{"formula": "a-SiO2 with a surface OH coverage of 4.1 per nm²", "case": "reaction O-H* + MoO2Cl2 → O-MoO2Cl* + HCl at a full inhibitor layer of octylphosphonic acid (bound by OctPO3H2 + OH* → PC8H18O3* + H2O; 4.1 per nm²), less one molecule per cell,, lateral cell area: 1.45 nm²", "xc": "r2SCAN+rVV10", "remark": "one patch of a glass that a learned potential made; the reference layer relaxed to a lower form; the slab has a lower form", "Bader charge of the reacting O atom at the transition state [e]": -1.45, "Bader charge of the reacting H atom at the transition state [e]": 0.53, "Bader charge of the reacting Mo atom at the transition state [e]": 2.63, "Bader charge of the reacting Cl atom at the transition state [e]": -0.58}